- rhombohedral YZnPS (R-3m, rhombohedral), 2D sheet, 2 monolayers: rVV10 CBM effective mass 0.11 m_0
- Sc3HfPd4 (R-3m): DFT-r2SCAN volume 18.0 Å^3/atom
- tetragonal WIr2Al (P4/mmm, tetragonal): DFT-PBEsol lowest optical phonon frequency at Γ (imaginary shown as negative) 114.3 cm-1
- tetragonal Ca2Pd4CuAs3 (P-4m2, tetragonal), neutral V_Pd (site 1 of 3), relative to the pure elements, supercell of 30 atoms: MACE-MPA-0 (machine-learned potential) E_f 1.07 eV
- hexagonal Mg4IrPdIn2 (P-6m2, hexagonal), (11-20)-oriented surface, t_film = 4.6 Å: DFT (LDA) E_vac − EF 3.57 eV
- orthorhombic TaFeGe (Pnma, orthorhombic), (0 1 0)-oriented surface, t_film = 5.7 Å: DFT-PBEsol calculated band-gap energy 0.00 eV
- hexagonal Au2Zn3Sn2 (P6_3/mmc, hexagonal), Cd_Au (11-fold site), sublattice concentration 1/12: DFT-r2SCAN unit-cell parameter a 4.509 Å, unit-cell parameter c 15.89 Å, mean distance between the dopant and its 11 nearest neighbours 2.846 Å, volume change per atom 0.916 %
- cubic Ni3Si (trinickel silicide) (Pm-3m, cubic), Be_Ni, sublattice concentration 1/24: DFT-PBEsol energy of substitution -0.17 eV
- cubic MgIrNiGa (F-43m, cubic), Ca_Mg, 12.5% Ca doping: BLYP electronic density of states near the Fermi level (within about 0.4 eV) 0.398 states/eV per atom
- β-NaFeO2-type cadmium germanium nitride, (0 1 0)-oriented surface, t_film = 3.4 Å: DFT-PBEsol ionization potential (IP) 5.73 eV
- tetragonal CaIrP (I4_1md, tetragonal): vdW-DF2 (remark: doubtful: it includes the strain energy of another functional's geometry) heat of formation -0.97 eV per atom
- orthorhombic Ba5TaN4F2 (Amm2, orthorhombic): SOGGA electronic density of states near the Fermi level (within about 0.4 eV) 0.229 states/eV per atom
- rhombohedral Pb3CdSnS5 (R3m, rhombohedral), (11-20)-oriented surface, t_film = 4.1 Å: vdW-DF2 electron affinity 3.55 eV
- tetragonal Zr2Ti2BiSb (I4mm, tetragonal), (1 0 0)-oriented surface, t_film = 4.0 Å: DFT-r2SCAN mean nearest-neighbour (NN) spacing 2.818 Å, vertical distance between the film's topmost and bottommost nuclei 4.123 Å, smallest interatomic separation 2.732 Å
- YAgSnTe3 (P21/m), neutral Y-on-Ag antisite, 24-atom cell, from the pure elements: SOGGA11 (remark: doubtful: it includes the strain energy of another functional's geometry) E_f -1.26 eV
- ScZr2Co (Pnma): DFT-PBEsol volume 19.4 Å^3/atom